Q: What does PBE+SOC give for LiTaRu$_2$ (space group #225)?
A: The average DOS within approximately ±0.2 eV of the Fermi level is 0.851 states/eV per atom and the Fermi-surface average of v$_F$ is 3.803 10⁵ m/s.

Q: What does vdW-DF-cx give for TaMoTe4 (space group Pm)?
A: The average DOS within approximately ±0.2 eV of the Fermi level is 0.609 states/eV per atom, the G$_{VRH}$ is 33.80 GPa, the Young's modulus (Voigt–Reuss–Hill average) is 83.70 GPa and the Hill-averaged Poisson ratio is 0.238.

Task: estimate the r2SCAN result for RuNi$_3$Si$_4$ (space group #6) ((001) in-plane biaxial strain of -0.5%).
Answer: average DOS within approximately ±0.2 eV of the Fermi level 0.207 states/eV per atom

Task: estimate the MS2 result for Ti (space group Im-3m).
Answer: average DOS within approximately ±0.2 eV of the Fermi level 2.233 states/eV per atom and Fermi-surface average of v$_F$ 2.970 10⁵ m/s

Task: estimate the r2SCAN result for TiTaRu2 (space group P4/mmm).
Answer: average DOS within approximately ±0.2 eV of the Fermi level 0.742 states/eV per atom and Fermi-surface average of v$_F$ 3.327 10⁵ m/s

Q: What does PBEsol give for α-MoSi$_2$ (space group #139) (+2.4% uniaxial deformation along [001])?
A: The average DOS within approximately ±0.2 eV of the Fermi level is 0.104 states/eV per atom, the energy difference ΔE with respect to the unstrained lattice is 10.77 meV atom⁻¹ and the axial stress under uniaxial loading (tensile positive) is 10.55 GPa.

Q: What does r2SCAN give for WNb (space group Cmmm)?
A: The average DOS within approximately ±0.2 eV of the Fermi level is 0.632 states/eV per atom and the Fermi-surface average of v$_F$ is 7.319 10⁵ m/s.

Task: estimate the PBE result for PdCuAl$_2$ (space group #164) (with the lattice vectors of AuCuAl$_2$).
Answer: average DOS within approximately ±0.2 eV of the Fermi level 0.491 states/eV per atom and Fermi-surface average of v$_F$ 7.934 10⁵ m/s

Q: What does LDA give for ordered CoSi$_{0.5}$Ge$_{0.5}$ (space group #26)?
A: The average DOS within approximately ±0.2 eV of the Fermi level is 0.704 states/eV per atom.

Task: estimate the PBEsol result for Ni$_3$Sn$_2$Sb$_2$ (space group #12) ((100) in-plane biaxial strain of -2%).
Answer: average DOS within approximately ±0.2 eV of the Fermi level 0.423 states/eV per atom, energy difference ΔE with respect to the unstrained lattice 8.115 meV atom⁻¹ and mean in-plane stress (negative in compression) -3.625 GPa

Task: estimate the rVV10 result for TiOCl (space group Pmmn) (-1.5% biaxial strain in the (001) plane).
Answer: average DOS within approximately ±0.2 eV of the Fermi level 0.565 states/eV per atom and mean in-plane stress (negative in compression) -2.639 GPa

Q: What does r2SCAN give for NiTeSe (space group P3m1)?
A: The average DOS within approximately ±0.2 eV of the Fermi level is 0.436 states/eV per atom and the Fermi-surface average of v$_F$ is 5.563 10⁵ m/s.

Task: estimate the PBE result for Zr3WRu2Si3 (space group Amm2) (-1.5% biaxial strain in the (001) plane).
Answer: average DOS within approximately ±0.2 eV of the Fermi level 0.371 states/eV per atom, energy difference ΔE with respect to the unstrained lattice 7.943 meV atom⁻¹ and mean in-plane stress (negative in compression) -5.459 GPa

Q: What does PBE give for TaMo$_5$ (space group #65) ((001) in-plane biaxial strain of -1%) (remark: doubtful: the average over energy may be far from the value at the Fermi level itself, and can even change the other way)?
A: The average DOS within approximately ±0.2 eV of the Fermi level is 0.534 states/eV per atom.

Task: estimate the PBEsol result for Sr2CrTiO6 (space group Fm-3m).
Answer: average DOS within approximately ±0.2 eV of the Fermi level 0.351 states/eV per atom, spin polarization near the Fermi level 99.98 % and maximum local spin moment 1.813 μB

Q: What does PBE give for CdPbS$_2$ (space group #123) (pressurized to 4 GPa)?
A: The average DOS within approximately ±0.2 eV of the Fermi level is 0.132 states/eV per atom.